{"formula": "MoCrN2", "sg": "P-3m1", "xc": "MACE-MPA-0 (machine-learned potential)", "volume [Å³/atom]": 9.3}
{"formula": "hübnerite (manganese tungstate)", "case": "(001) facet, 5.0 Å thick film", "xc": "HSE06", "largest local magnetic moment (spin contribution) [μ_B]": 4.496}
{"formula": "LaY2LuO6", "sg": "P3m1", "case": "(11-20) surface, 5.5 Å film", "xc": "HSE06@PBE", "calculated direct gap E_g,dir [eV]": 4.166}
{"formula": "Bi2SSeTe", "sg": "R3m", "case": "two-dimensional crystal, 1 monolayer", "xc": "RPBE+D3", "ΔE_f [eV per atom]": -0.31}
{"formula": "OsZr", "sg": "Pm-3m", "case": "Co_Os, 6.25% Co doping", "xc": "PBE", "a [Å]": 3.278, "average bond length at the dopant site (8 nearest neighbors) [Å]": 2.820, "per-atom volume change ΔV/V_0 [%]": -0.332}
{"formula": "ReSTe (001)", "sg": "F-43m", "case": "10.2 Å thick film", "xc": "RPBE", "WF [eV]": 4.51}
{"formula": "BiSbTe3", "case": "Se substituting for Te (next to 2 Bi and 1 Sb) in a sheet, 1 in 12", "xc": "PBE", "a [Å]": 4.349, "b [Å]": 7.541, "thickness t measured between outermost atomic centres [Å]": 7.548, "average bond length at the dopant site (3 nearest neighbors) [Å]": 2.876, "relative variation of the area per atom [%]": -0.857}
{"formula": "TaIrCo2", "sg": "P4/mmm", "xc": "PET-OMat-S (machine-learned potential)", "ΔE_f [eV per atom]": -0.40}
{"formula": "CuInSe2", "sg": "R3m", "xc": "r²SCAN", "mean density of states in a window of roughly ±0.4 eV centred on E_F [states/eV per atom]": 0.144}
{"formula": "V2NbTa2C5", "sg": "Immm", "case": "(001) surface, 23.0 Å film", "xc": "revPBE", "mean density of states in a window of roughly ±0.2 eV centred on E_F [states/eV per atom]": 0.519}
{"formula": "wurtzite aluminum phosphide (10-10)", "sg": "P63mc", "case": "13.4 Å thick film", "xc": "SevenNet-l3i5+D3(BJ) (machine-learned potential)", "surface energy γ [J m-2]": 1.05}
{"formula": "δ′-NbN", "sg": "P63/mmc", "xc": "r2SCAN+rVV10", "mean density of states in a window of roughly ±0.2 eV centred on E_F [states/eV per atom]": 0.176, "average Fermi velocity [10⁵ m/s]": 4.569}
{"formula": "AlBN2", "sg": "Cm", "case": "Zn substituting for B (site 3 of 3), 16.7% Zn", "xc": "PBE+D3(BJ)", "remark": "doubtful", "net μ_spin per cell [μ_B]": 0.479, "largest local magnetic moment (spin contribution) [μ_B]": 0.086}
{"formula": "AuSrSi3 (100)", "sg": "I4mm", "case": "8.8 Å thick film", "xc": "BLYP", "remark": "doubtful: it includes the strain energy of another functional's geometry", "surface energy γ [J m-2]": 0.32}
{"formula": "Au (gold)", "case": "(110) facet, 8.7 Å thick film", "experimental value": "Au (Fm-3m): mean surface energy = 1.41 J/m² (at melting point, in vacuum, zero creep)", "xc": "PW91", "remark": "doubtful: it includes the strain energy of another functional's geometry", "surface energy γ [J m-2]": 0.88}
{"formula": "NiAl3", "sg": "Pnma", "case": "(010) surface, 11.0 Å film", "xc": "PBEsol", "mean nearest-neighbour (NN) spacing [Å]": 2.398, "film thickness measured between the outermost atomic centers [Å]": 9.806, "shortest nearest-neighbor distance [Å]": 2.344}